First-principles data

intermetallic MnAg8 (I4/mmm) by PBEsol+DMFT => largest local d moment surviving at long times in the paramagnet 3.827 μB, largest instantaneous d-electron local moment 3.892 μB
PtCoGe (platinum cobalt germanide) (P3m1), neutral Co vacancy (14-fold site), supercell size: 36 atoms by PBEsol+DMFT => largest local d moment surviving at long times in the paramagnet 0.439 μB, largest instantaneous d-electron local moment 1.481 μB
intermetallic NbRuNiAl (I-4m2), Co atom occupying a Ru lattice site, on 1 of 8 sublattice sites by PBEsol+DMFT => largest local d moment surviving at long times in the paramagnet 0.381 μB, largest instantaneous d-electron local moment 1.708 μB
V5Si3 (vanadium silicide) (P6_3/mcm), Nb atom occupying a vanadium lattice site (15-fold site), on 1 of 20 sublattice sites by PBEsol+DMFT => largest local d moment surviving at long times in the paramagnet 0.412 μB, largest instantaneous d-electron local moment 1.951 μB
intermetallic Hf2NbMn8Al (P3m1), Sc atom occupying a Hf lattice site (next to 3 Al, 12 Mn and 1 Nb), on 1 of 6 sublattice sites by PBEsol+DMFT => largest local d moment surviving at long times in the paramagnet 0.736 μB, largest instantaneous d-electron local moment 2.152 μB
DyMn2Ge2 (dysprosium manganese germanide) (I4/mmm) by PBEsol+DMFT => largest local d moment surviving at long times in the paramagnet 2.179 μB, largest instantaneous d-electron local moment 2.766 μB
CaCr2HfO6 (calcium chromium hafnium oxide) (R3), neutral O vacancy (4-fold site), supercell size: 40 atoms by PBEsol+DMFT => largest local d moment surviving at long times in the paramagnet 3.716 μB, largest instantaneous d-electron local moment 3.808 μB
intermetallic CoPt4 (I4/mmm), neutral Pt vacancy (next to 12 Pt), supercell size: 25 atoms by PBEsol+DMFT => largest local d moment surviving at long times in the paramagnet 1.571 μB, largest instantaneous d-electron local moment 1.917 μB